Calculated properties

Compound; Space group; System; Method; Remark; Excess energy over the bulk crystal (0 K) [eV/atom]; Excess energy per nominal surface area (0 K) [J/m²]
Rh; Fm-3m, no. 225; freestanding 1.1-nm-thick (111)-oriented thin film, 5 monolayers; PBEsol on rescaled r2SCAN geometries; not checked against measurements; 0.372; 2.41
Ta; Im-3m, no. 229; free-standing [110] nanowire (d = 1.33 nm), 36 atoms per period; r2SCAN; "not checked against measurements; magnetic here, unlike the bulk, perhaps spuriously"; 0.960; 2.83
Al; Fm-3m, no. 225; freestanding 1.15-nm-thick (111)-oriented thin film, 5 monolayers; PBEsol on rescaled r2SCAN geometries; not checked against measurements; 0.171; 0.98
AlRu; Pm-3m, no. 221; freestanding 2.32-nm-thick (110)-oriented thin film, 11 monolayers; RPBE on rescaled r2SCAN geometries; not checked against measurements; 0.151; 2.07
CoSi; P2_13, no. 198; freestanding 1.31-nm-thick (100)-oriented thin film, 24 atomic planes, top and bottom Co/Si-terminated and truncated 0.87 Å above the next Co/Si plane; PBEsol on rescaled r2SCAN geometries; not checked against measurements; 0.229; 2.29
NiSi; Pnma, no. 62; freestanding 0.67-nm-thick (010)-oriented thin film, 4 monolayers; r2SCAN; not checked against measurements; 0.450; 2.02
WSi2; I4/mmm; free-standing 0.68 nm thick (110) film, 3 atomic layers; RPBE on rescaled r2SCAN geometries; not checked against measurements; 0.530; 2.11
Nb; Im-3m, no. 229; free-standing [111] nanowire (d = 0.57 nm), 4 atoms per period; RPBE on rescaled r2SCAN geometries; not checked against measurements; 1.845; 2.27